[PBEsol on HSE06 geometries] baddeleyite (ZrO2), chlorine atom occupying an oxygen lattice site, charge 0, spin 1/2, on the O site with 3 Zr at a mean 2.09 Å, about C1 symmetry, nucleus: Zr with 7 O at 2.06 to 2.30 Å, 3.3 Å from the atom with the most spin (remark: not checked against measurements): CQ(⁹¹Zr) = -19.8 MHz
[PBEsol on HSE06 geometries] HfZrO4 (hafnium zirconium oxide) (No. 7), oxygen vacancy neighboring an aluminum atom occupying a hafnium lattice site, polar orthorhombic phase, Hf and Zr in alternate (001) planes, charge 0, spin 1/2, on the O site with 2 Hf and 2 Zr at a mean 2.19 Å, about C1 symmetry, nucleus: Zr with 6 O at 2.04 to 2.28 Å, 3.45 Å from the atom with the most spin (remark: not checked against measurements): CQ(⁹¹Zr) = 47.6 MHz